Computed values

interstitial hydrogen in amorphous Ga2O3, sample #3, 180 atoms
functional: r²SCAN + transition-state theory
remark: a learned potential made the glass; not checked against measurements
DH/DD at 100 °C: 3.0
DH/DD at 200 °C: 2.3
DH/DD at 300 °C: 1.9
DH/DD at 400 °C: 1.7

H_i in a-In-Ga-Zn-O (In:Ga:Zn = 2:2:1), sample #7, 168 atoms
functional: r²SCAN + transition-state theory
remark: a learned potential made the glass; not checked against measurements
DH/DD at 100 °C: 1.6
DH/DD at 200 °C: 1.5
DH/DD at 300 °C: 1.5
DH/DD at 400 °C: 1.4

interstitial H in amorphous In-W oxide (In:W = 14:1), 156-atom sample no. 2
functional: r²SCAN + transition-state theory
remark: a learned potential made the glass; not checked against measurements
DH/DD at 100 °C: 1.6
DH/DD at 200 °C: 1.5
DH/DD at 300 °C: 1.5
DH/DD at 400 °C: 1.4

interstitial H in amorphous Sn-Zn oxide (Sn:Zn = 1:1), 155-atom sample no. 1
functional: r²SCAN + transition-state theory
remark: a learned potential made the glass; not checked against measurements
DH/DD at 100 °C: 5.5
DH/DD at 200 °C: 3.4
DH/DD at 300 °C: 2.5
DH/DD at 400 °C: 2.1